Relaxed structures from a DFT study of randomly placed Sn atoms on Al sites in RuAl (Pm-3m); 6.1 per 100 lattice sites, or 12% of the Al sites

They can include metastable forms, forms that only their symmetry keeps from distorting, and reference structures, such as a clean host or a free molecule. Many lattices were held, and may come from another functional. Learned potentials proposed many of the starting structures, and made any amorphous part.

A periodic cell (93 Al, 106 Ru and 13 Sn atoms), relaxed in PBEsol with the lattice free:
212
Lattice="-0.0051 -12.0209 6.0149 3.004 -6.0107 -12.0329 15.0273 3.0114 3.0069" pbc="T T T"
Sn 4.494 -7.518 -10.524
Al 10.519 -4.517 -10.497
Ru 2.957 -9.037 -9
Ru 6.002 -9.002 -8.964
Ru 2.985 -6.021 -8.965
Ru 6.021 -6.002 -8.988
Ru 9.033 -6.017 -9.005
Ru 12.028 -6.019 -9.014
Sn 4.486 -13.513 -7.513
Al 4.467 -10.468 -7.506
Al 7.521 -10.49 -7.471
Al 10.549 -10.459 -7.512
Al 4.473 -7.528 -7.472
Al 7.518 -7.511 -7.507
Al 10.551 -7.513 -7.518
Al 13.529 -7.51 -7.522
Al 4.475 -4.526 -7.512
Al 7.522 -4.516 -7.544
Al 10.553 -4.526 -7.522
Al 13.524 -4.52 -7.518
Al 16.481 -4.548 -7.521
Ru 5.956 -3.018 -6.057
Ru 9.063 -3.019 -6.056
Ru 6 -15.078 -6.006
Ru 2.982 -15.02 -6.006
Ru 2.964 -11.984 -5.988
Ru 5.992 -11.955 -6
Ru 9.025 -11.959 -6.004
Ru 12.055 -11.981 -5.993
Ru 2.974 -9.014 -5.999
Ru 5.994 -9.005 -6.006
Ru 9.03 -8.992 -6.013
Ru 12.042 -8.996 -6.015
Ru 15.018 -9 -6.027
Ru 17.977 -8.983 -6.033
Ru 2.981 -6.019 -6.004
Ru 5.972 -6.042 -6.04
Ru 9.054 -6.041 -6.044
Ru 12.036 -6.019 -6.02
Ru 15.017 -6.017 -6.013
Ru 2.991 -3.01 -6.019
Ru 12.042 -3.022 -6.019
Ru 14.999 -3.036 -5.987
Al 10.573 -1.51 -4.555
Al 7.512 -16.58 -4.487
Al 4.52 -16.511 -4.496
Al 4.461 -13.515 -4.471
Sn 7.5 -13.528 -4.508
Al 10.551 -13.511 -4.463
Al 13.538 -13.516 -4.513
Al 4.485 -10.498 -4.503
Al 7.509 -10.459 -4.5
Al 10.536 -10.49 -4.54
Al 13.534 -10.486 -4.517
Al 16.475 -10.491 -4.505
Al 4.486 -7.518 -4.514
Al 7.502 -7.54 -4.524
Al 10.537 -7.506 -4.519
Al 13.54 -7.496 -4.521
Al 16.502 -7.507 -4.502
Sn 7.505 -4.558 -4.526
Al 1.491 -4.51 -4.515
Al 4.456 -4.521 -4.519
Al 10.57 -4.525 -4.521
Al 13.529 -4.531 -4.511
Al 16.511 -4.516 -4.498
Al 13.545 -1.521 -4.511
Al 16.51 -1.497 -4.466
Ru 9.039 -15.053 -2.984
Ru 3 -15.008 -2.975
Ru 5.978 -15.05 -2.977
Ru 12.031 -15.035 -3.001
Ru 14.993 -15.045 -3.022
Ru 2.986 -12.01 -3.009
Ru 5.975 -11.987 -2.995
Ru 9.02 -12.007 -3.01
Ru 12.058 -12.025 -3.03
Ru 14.996 -11.99 -3.024
Ru 2.984 -9.011 -3.025
Ru 5.995 -9.008 -3.016
Ru 9.008 -8.98 -3.033
Ru 12.058 -8.973 -3.037
Ru 15.018 -8.991 -3.008
Ru 2.979 -6.018 -3.025
Ru 5.978 -6.044 -2.996
Ru 9.049 -6.041 -2.995
Ru 12.039 -6.015 -3.012
Ru 15.023 -6.005 -3.004
Ru 2.993 -3.015 -3.019
Ru 5.963 -3.016 -2.981
Ru 9.041 -3.045 -3.002
Ru 12.062 -3.038 -3.029
Ru 15.027 -3.016 -3.003
Al 1.479 -10.522 -1.553
Al 4.488 -7.518 -1.551
Al 1.487 -1.511 -1.557
Al 4.491 -13.515 -1.517
Al 7.506 -13.524 -1.513
Al 10.544 -13.549 -1.513
Al 13.494 -13.529 -1.504
Sn 16.504 -13.527 -1.49
Al 4.48 -10.503 -1.525
Al 7.49 -10.509 -1.524
Sn 10.548 -10.492 -1.512
Al 13.559 -10.498 -1.506
Al 16.511 -10.474 -1.497
Al 1.475 -7.514 -1.53
Al 7.523 -7.514 -1.522
Al 10.54 -7.478 -1.497
Al 13.533 -7.496 -1.507
Al 16.506 -7.496 -1.496
Al 10.542 -4.551 -1.497
Al 1.475 -4.51 -1.533
Al 4.49 -4.522 -1.549
Al 7.528 -4.511 -1.485
Al 13.529 -4.512 -1.509
Al 16.515 -4.503 -1.507
Al 4.507 -1.501 -1.496
Al 7.492 -1.493 -1.478
Sn 10.54 -1.529 -1.495
Al 13.567 -1.509 -1.511
Ru 2.983 -9.02 -0.066
Ru 2.954 -6.007 -0.056
Ru 2.984 -3.001 -0.066
Ru 3.003 -12.047 -0.037
Ru 5.976 -12.002 -0.044
Ru 9.022 -12.015 -0.016
Ru 12.06 -12.036 0.011
Ru 15.001 -11.994 0.025
Ru 6.026 -9.031 -0.046
Ru 9.006 -8.981 0.003
Ru 12.06 -8.969 0.013
Ru 15.02 -9.002 -0.004
Ru 6.043 -6.007 -0.05
Ru 9.03 -6.003 -0.006
Ru 12.038 -6.002 0
Ru 15.019 -5.996 -0.014
Ru 6.039 -2.979 -0.026
Ru 9.006 -3.025 0.03
Ru 12.058 -3.033 0.024
Ru 15.023 -3.008 -0.012
Ru 3.023 0.004 -0.015
Ru 6.016 -0.003 0.016
Ru 12.071 -0.002 0.04
Ru 15.018 -0.007 -0.007
Ru 8.994 0 0.054
Al 1.489 -13.562 1.497
Al 4.459 -13.531 1.493
Sn 7.492 -13.509 1.493
Al 4.528 -10.567 1.476
Sn 1.485 -10.526 1.497
Al 7.503 -10.483 1.476
Al 10.543 -10.507 1.483
Al 13.525 -10.502 1.491
Al 16.516 -10.511 1.498
Al 1.444 -7.474 1.463
Sn 4.502 -7.538 1.491
Al 7.539 -7.487 1.462
Al 10.533 -7.488 1.491
Al 13.54 -7.482 1.494
Al 1.444 -4.532 1.494
Sn 4.505 -4.453 1.485
Al 7.55 -4.499 1.507
Al 10.534 -4.5 1.495
Al 13.526 -4.503 1.5
Al 4.543 -1.464 1.511
Al 7.516 -1.506 1.522
Al 10.528 -1.51 1.542
Al 13.524 -1.517 1.503
Al 10.527 1.487 1.548
Al 13.519 1.498 1.517
Ru 9.024 -8.996 2.949
Ru 3.016 -12.053 3.02
Ru 5.975 -12.011 3.025
Ru 9.01 -11.992 2.986
Ru 12.071 -12.02 2.971
Ru 15.023 -12.017 3.002
Ru 3.018 -9.052 3.037
Ru 6.016 -9.064 3.009
Ru 12.053 -8.975 2.972
Ru 15.004 -9.031 2.976
Ru 2.979 -5.967 3.023
Ru 6.034 -5.967 3.023
Ru 9.053 -5.973 2.989
Ru 12.022 -5.987 2.996
Ru 14.994 -5.983 2.976
Ru 6.041 -2.968 3.039
Ru 9.033 -2.996 3.012
Ru 12.019 -3.005 3.009
Ru 15.001 -2.997 2.986
Ru 12.016 -0.011 3.011
Ru 14.996 -0.022 2.979
Al 1.476 -10.57 4.538
Al 7.493 -10.564 4.519
Al 4.508 -10.53 4.525
Sn 10.535 -10.471 4.52
Al 13.555 -10.512 4.504
Al 4.513 -7.502 4.529
Sn 7.532 -7.509 4.524
Al 10.56 -7.463 4.511
Al 13.481 -7.502 4.497
Al 10.528 -4.49 4.511
Al 13.506 -4.492 4.5
Al 13.503 -1.496 4.498
Ru 6.018 -9.068 6.034
Ru 12.047 -8.986 6.046
Ru 14.99 -9.035 6.023
Ru 12.015 -5.983 6.014
Ru 14.963 -5.995 6.007
Ru 9.019 -9.01 6.084
Al 13.507 -7.489 7.497
Ru 15.004 -9.022 8.986

A periodic cell (93 Al, 106 Ru and 13 Sn atoms), relaxed in PBEsol with the lattice free:
212
Lattice="-3.0048 6.0123 -12.0277 3.0073 -12.0224 -6.0136 -15.0289 -3.0046 0.002" pbc="T T T"
Al -13.553 -7.517 -16.547
Al -10.553 -7.517 -16.52
Al -7.514 -7.48 -16.526
Al -4.468 -7.516 -16.513
Al -7.514 -4.522 -16.512
Al -4.472 -4.544 -16.509
Al -1.475 -4.524 -16.541
Ru -12.029 -5.978 -15.058
Ru -12.061 -3.017 -15.061
Ru -9.008 -3.023 -15.057
Ru -12.026 -9.044 -15.045
Ru -9.071 -9.023 -15.02
Ru -15.051 -5.988 -15.05
Ru -9.047 -5.985 -15.046
Ru -5.972 -5.996 -15.036
Ru -2.977 -6.02 -15.023
Ru -0.018 -6.041 -15.045
Ru -15.038 -2.993 -15.043
Ru -6.026 -3.041 -15.035
Ru -2.947 -3.041 -15.026
Al -10.542 -7.497 -13.555
Al -13.534 -10.564 -13.536
Al -10.534 -10.542 -13.526
Sn -13.537 -7.508 -13.522
Sn -7.512 -7.507 -13.519
Al -4.454 -7.502 -13.514
Al -1.495 -7.52 -13.52
Al -13.553 -4.462 -13.536
Al -10.532 -4.519 -13.534
Al -7.509 -4.478 -13.528
Al -4.486 -4.539 -13.517
Al -1.516 -4.522 -13.513
Al -16.52 -1.491 -13.516
Al -13.581 -1.54 -13.535
Sn -10.53 -1.51 -13.53
Al -7.504 -1.547 -13.53
Sn -4.489 -1.505 -13.489
Al -1.463 -1.49 -13.518
Sn -7.508 1.514 -13.52
Al -4.448 1.538 -13.51
Ru -12.033 -9.074 -12.025
Ru -9.028 -9.069 -12.024
Ru -5.983 -9.033 -12.009
Ru -2.993 -9.012 -12.035
Ru 0.01 -9.017 -12.034
Ru -15.055 -5.983 -11.991
Ru -5.98 -5.98 -11.998
Ru -2.99 -6.009 -12.013
Ru -0.019 -6.039 -12.005
Ru -12.043 -5.944 -12.017
Ru -9.018 -5.95 -12.016
Ru -15.042 -3.002 -12.002
Ru -12.06 -3.024 -11.995
Ru -8.997 -3.027 -11.99
Ru -6.017 -3.035 -11.98
Ru -2.967 -3.03 -11.985
Ru -15.064 -0.023 -11.998
Ru -12.064 -0.035 -11.988
Ru -8.984 -0.036 -11.981
Ru -5.997 0.002 -11.956
Ru -2.968 0.027 -11.984
Ru -18.027 2.995 -12.022
Ru -15.072 3.024 -12.008
Ru -5.963 3.026 -11.993
Ru -2.99 3.008 -12.01
Ru -12.042 3.051 -12.016
Ru -9.009 3.055 -12.01
Al -7.52 -10.534 -10.562
Al -4.501 -10.525 -10.569
Al -10.531 -10.571 -10.517
Al -13.518 -10.523 -10.529
Al -13.564 -7.506 -10.486
Sn -10.541 -7.498 -10.528
Al -7.494 -7.491 -10.502
Al -4.498 -7.491 -10.54
Al -1.493 -7.51 -10.53
Al -13.549 -4.498 -10.498
Al -10.529 -4.455 -10.49
Al -7.509 -4.51 -10.491
Al -4.489 -4.501 -10.504
Al -1.488 -4.517 -10.504
Al -10.526 -1.556 -10.46
Al -13.547 -1.519 -10.5
Al -7.499 -1.519 -10.493
Al -4.488 -1.51 -10.469
Al -1.504 -1.492 -10.498
Al -16.539 1.494 -10.512
Al -13.581 1.489 -10.489
Sn -10.521 1.5 -10.504
Al -7.46 1.513 -10.465
Al -4.49 1.506 -10.5
Al -1.501 1.504 -10.494
Al -4.487 4.496 -10.507
Ru -9.054 -12.059 -9.052
Ru -6.029 -12.067 -9.076
Ru -6.017 -8.971 -9.066
Ru -3 -8.971 -9.069
Ru 0.044 -8.993 -9.056
Ru -12.023 -12.029 -9.027
Ru -12.048 -9.035 -9
Ru -9.034 -9.01 -9.024
Ru -12.052 -5.976 -8.988
Ru -9.01 -5.98 -8.991
Ru -6.004 -5.996 -9.021
Ru -3.001 -5.999 -9.032
Ru 0.012 -6.011 -9.026
Ru -15.035 -3.005 -9.006
Ru -12.044 -3.008 -8.994
Ru -9.009 -3.007 -8.995
Ru -6.006 -3.008 -9.012
Ru -2.989 -3.008 -9.016
Ru -0.004 -2.994 -9.012
Ru -15.038 -0.015 -9.009
Ru -12.054 -0.035 -8.984
Ru -8.988 -0.032 -8.983
Ru -5.996 -0.004 -9.002
Ru -2.995 0.006 -9.009
Ru -8.959 3.008 -9.002
Ru -5.984 3.008 -9
Ru -3.005 3 -9.012
Al -1.486 -7.474 -7.566
Al -4.494 -1.505 -7.552
Al -10.534 -13.529 -7.522
Al -13.515 -10.52 -7.522
Al -10.564 -10.526 -7.518
Sn -7.559 -10.526 -7.514
Sn -4.524 -10.525 -7.525
Sn -1.452 -10.519 -7.525
Al 1.571 -10.528 -7.523
Al -13.518 -7.499 -7.53
Al -10.534 -7.501 -7.489
Al -7.524 -7.471 -7.519
Al -4.512 -7.465 -7.531
Al -13.541 -4.498 -7.507
Al -10.531 -4.499 -7.514
Al -7.516 -4.509 -7.519
Al -4.508 -4.501 -7.538
Al -1.482 -4.512 -7.541
Al -13.543 -1.512 -7.506
Al -10.526 -1.513 -7.509
Al -7.504 -1.51 -7.514
Al -1.493 -1.5 -7.525
Al -10.516 1.455 -7.484
Al -7.504 1.505 -7.514
Al -4.497 1.508 -7.518
Al -1.494 1.509 -7.524
Ru -3.013 -5.98 -6.058
Ru 0.042 -5.975 -6.054
Ru -6.03 -3.025 -6.054
Ru -2.967 -3.023 -6.06
Ru -6.018 0.02 -6.051
Ru -6.033 -12.063 -5.972
Ru -2.989 -12.057 -5.972
Ru -12.019 -12.024 -6.016
Ru -9.063 -12.049 -5.988
Ru 0.055 -12.049 -5.987
Ru -12.025 -9.005 -6.025
Ru -9.062 -8.989 -5.996
Ru -6.022 -8.971 -5.984
Ru -3.026 -8.994 -6.006
Ru 0.08 -9.018 -6.019
Ru -12.034 -6 -6.022
Ru -9.035 -5.999 -6.024
Ru -6.02 -6 -6.033
Ru -15.028 -3.004 -6.023
Ru -12.037 -3.007 -6.023
Ru -9.028 -3.01 -6.033
Ru 0.012 -3.002 -6.034
Ru -15.036 -0.011 -6.018
Ru -12.036 -0.021 -6.018
Ru -9.017 -0.011 -6.025
Ru -2.968 0.025 -6.049
Al -7.536 -7.506 -4.555
Al -10.54 -4.498 -4.559
Al -4.506 -4.525 -4.572
Al -7.547 -1.511 -4.56
Al -4.492 1.537 -4.557
Al -10.546 -10.515 -4.521
Al -7.534 -10.503 -4.494
Al -13.52 -7.502 -4.536
Al -10.549 -7.503 -4.518
Al -4.536 -7.494 -4.512
Sn -1.469 -7.505 -4.545
Al 1.551 -7.491 -4.522
Al -13.533 -4.508 -4.527
Al -7.527 -4.505 -4.539
Al -1.476 -4.471 -4.533
Al -13.551 -1.51 -4.534
Al -10.542 -1.516 -4.542
Sn -4.483 -1.512 -4.537
Al -1.439 -1.507 -4.538
Al -1.485 1.506 -4.525
Ru -9.036 -6.012 -3.066
Ru -6.02 -6.005 -3.058
Ru -9.023 -2.986 -3.052
Ru -12.058 -6.024 -3.037
Ru -3.005 -5.987 -3.035
Ru 0.054 -5.965 -3.004
Ru -15.017 -3.008 -3.017
Ru -12.065 -2.99 -3.041
Ru -6.053 -3.003 -3.028
Ru -2.935 -3.003 -3.011
Ru 0.022 -3.002 -3.014
Ru -6.028 -0.019 -3.042
Ru -2.928 -0.004 -3.024
Al -13.562 -4.51 -1.503
Sn -10.542 -4.508 -1.507
Al -7.532 -4.475 -1.532
Al -10.551 -1.507 -1.516
Al -7.526 -1.535 -1.51
Al -4.478 -1.501 -1.478
Al -1.47 -1.507 -1.5

A periodic cell (93 Al, 106 Ru and 13 Sn atoms), relaxed in PBEsol with the lattice free:
212
Lattice="-0.0032 -6.0065 12.022 -9.0195 9.0194 6.0182 -12.0264 -9.0207 -3.0079" pbc="T T T"
Al -13.498 -7.515 -1.539
Al -10.525 -7.504 -1.484
Ru -11.963 -9.02 -0.033
Ru -15.066 -5.968 -0.012
Ru -11.963 -5.982 0.004
Ru -9.038 -5.996 0.034
Ru -9.066 -3.021 0.046
Ru -6.044 -3.033 0.069
Sn -13.487 -7.466 1.515
Al -10.472 -7.517 1.526
Al -16.546 -4.461 1.518
Al -10.534 -4.499 1.542
Al -7.556 -4.531 1.525
Al -4.507 -4.542 1.55
Al -13.521 -1.505 1.505
Al -10.529 -1.49 1.528
Al -7.566 -1.503 1.545
Al -4.522 -1.511 1.505
Al -1.472 -1.518 1.475
Al -4.526 1.541 1.468
Al -13.522 -4.452 1.551
Ru -3.007 0.01 2.945
Ru -9.014 -9.03 3.016
Ru -9.03 -6.01 3.027
Ru -6.036 -6.036 3.004
Ru -2.995 -3.057 2.969
Ru -18.03 -3.015 3.02
Ru -15.028 -2.997 3.023
Ru -12.024 -2.99 3.031
Ru -9.045 -3.008 3.024
Ru -6.069 -3.042 2.988
Ru -18.021 -0.063 3.012
Ru -21.033 -0.021 3.029
Ru -15.005 -0.037 2.988
Ru -12.031 -0.018 3.014
Ru -9.042 0.003 3.02
Ru -6.075 0.009 2.972
Ru -9 2.977 3.04
Ru -6.053 3.045 2.987
Ru -11.969 -9.009 3.062
Ru -15.035 -5.955 3.07
Ru -11.993 -5.97 3.061
Al -10.503 -10.526 4.514
Al -10.509 -7.499 4.527
Al -7.534 -7.525 4.493
Al -4.536 -4.55 4.455
Al -16.539 -4.491 4.535
Al -13.522 -4.484 4.535
Al -10.522 -4.488 4.532
Al -7.545 -4.514 4.505
Al -16.519 -1.55 4.529
Al -19.522 -1.528 4.509
Al -13.527 -1.51 4.522
Al -10.532 -1.497 4.52
Al -7.582 -1.496 4.509
Sn -4.556 -1.539 4.514
Sn -1.447 -1.527 4.505
Al -13.503 1.439 4.529
Sn -16.53 1.491 4.519
Al -10.522 1.483 4.526
Al -7.557 1.497 4.532
Sn -4.561 1.542 4.531
Sn -13.539 4.452 4.527
Al -7.506 4.505 4.53
Al -13.513 -10.51 4.555
Al -13.519 -7.488 4.569
Al -10.478 4.487 4.557
Ru -12.025 -11.994 5.994
Ru -15.037 -8.995 6.033
Ru -12.018 -8.992 6.01
Ru -9.021 -9.014 5.99
Ru -15.033 -5.99 6.029
Ru -12.027 -5.991 6.022
Ru -9.038 -6.003 6.002
Ru -6.058 -6.029 5.971
Ru -18.025 -3.013 6.023
Ru -15.025 -3.007 6.03
Ru -12.031 -2.997 6.022
Ru -9.046 -2.997 6.015
Ru -6.101 -3.011 6.022
Ru -2.974 -3.024 6.03
Ru -18.043 -0.036 6.041
Ru -15.009 -0.038 6.05
Ru -12.021 -0.019 6.03
Ru -9.037 -0.005 6.029
Ru -9.013 2.989 6.029
Ru -8.996 5.993 6.027
Ru -6.076 0.002 6.072
Ru -3.005 0.012 6.101
Ru -15.038 2.979 6.089
Ru -11.995 2.955 6.05
Ru -6.046 3.043 6.063
Ru -11.984 5.989 6.06
Al -4.557 -7.547 7.446
Al -13.522 -10.49 7.483
Al -10.53 -10.478 7.478
Al -16.546 -7.496 7.502
Al -13.53 -7.494 7.508
Al -10.524 -7.493 7.49
Al -7.546 -7.512 7.455
Al -16.533 -4.506 7.515
Al -13.53 -4.504 7.516
Al -10.542 -4.492 7.505
Al -7.589 -4.503 7.51
Sn -4.523 -4.503 7.509
Al -1.442 -4.472 7.51
Al -19.493 -1.52 7.532
Al -16.532 -1.513 7.526
Al -13.522 -1.517 7.528
Al -10.53 -1.505 7.522
Al -7.552 -1.504 7.536
Al -13.524 1.483 7.534
Al -10.511 1.484 7.531
Al -7.531 1.511 7.539
Al -10.494 4.476 7.524
Al -7.509 4.509 7.526
Al -4.529 -1.47 7.576
Al -16.555 1.482 7.568
Al -4.525 1.526 7.579
Ru -6.043 -9.036 8.949
Ru -12.015 -11.997 9.005
Ru -9.009 -11.971 9.003
Ru -15.059 -8.972 8.987
Ru -12.011 -8.968 8.984
Ru -9.056 -9.023 8.971
Ru -18.021 -6.01 9.006
Ru -15.036 -6.004 9.005
Ru -12.035 -5.998 9.005
Ru -9.071 -5.982 8.988
Ru -6.066 -5.99 8.993
Ru -2.969 -5.966 9.038
Ru -20.989 -3.03 9.042
Ru -18.015 -3.011 9.02
Ru -15.033 -3.015 9.009
Ru -12.038 -3.013 9.01
Ru -9.043 -3.001 9.014
Ru -6.051 -2.972 9.036
Ru -2.99 -2.968 9.045
Ru -15.033 -0.014 9.013
Ru -12.033 -0.012 9.008
Ru -9.021 -0.002 9.014
Ru -6.03 0.013 9.032
Ru -12.019 2.982 9.01
Ru -9.002 3.001 9.017
Ru -6.011 3.019 9.029
Ru -8.971 5.975 8.997
Sn -13.527 -10.477 10.518
Al -10.489 -10.49 10.51
Al -7.558 -10.515 10.531
Al -16.531 -7.515 10.504
Al -13.532 -7.471 10.511
Al -10.567 -7.498 10.516
Sn -7.579 -7.516 10.527
Sn -4.494 -7.475 10.533
Al -19.509 -4.518 10.493
Al -16.525 -4.517 10.506
Al -13.544 -4.523 10.5
Al -10.541 -4.509 10.507
Al -7.532 -4.475 10.509
Al -1.515 -4.485 10.53
Al -16.525 -1.5 10.502
Al -13.546 -1.517 10.494
Al -10.53 -1.511 10.473
Al -7.52 -1.497 10.51
Al -4.522 -1.483 10.521
Al -13.551 1.499 10.494
Al -10.511 1.496 10.467
Al -7.501 1.516 10.506
Al -10.5 4.469 10.509
Al -7.487 4.515 10.516
Al -4.532 -4.453 10.557
Ru -15.058 -8.975 12.045
Ru -18.002 -6.038 11.992
Ru -15.028 -6.02 12.01
Ru -12.039 -6.008 12.019
Ru -9.068 -5.979 12.045
Ru -18.003 -2.982 11.984
Ru -15.035 -3.018 11.989
Ru -12.059 -3.044 11.977
Ru -9.008 -3.029 11.984
Ru -6.034 -2.981 12.02
Ru -3.027 -2.984 12.004
Ru -15.052 -0.007 11.986
Ru -12.062 -0.009 11.956
Ru -8.977 0.001 11.971
Ru -6.011 0.019 12.008
Ru -12.035 3.008 11.956
Ru -8.972 3.026 11.986
Ru -12.006 -8.974 12.055
Ru -6.045 -5.963 12.068
Ru -2.979 -5.971 12.051
Al -16.536 -7.515 13.532
Sn -19.511 -4.505 13.523
Al -16.5 -4.524 13.473
Al -13.534 -4.528 13.507
Al -10.538 -4.545 13.528
Al -7.55 -4.48 13.528
Al -16.543 -1.501 13.489
Al -13.563 -1.517 13.455
Sn -10.52 -1.549 13.507
Al -7.494 -1.485 13.51
Al -4.556 -1.471 13.509
Sn -10.515 1.532 13.498
Al -7.471 1.506 13.515
Ru -12.03 -3.077 15.029
Ru -15.037 -3.022 14.965
Ru -12.025 -0.01 15.028
Ru -6.009 0.011 15.03
Ru -8.996 3.009 15.032
Ru -8.975 -0.006 15.059
Al -7.501 1.465 16.541
Al -10.47 1.502 16.585
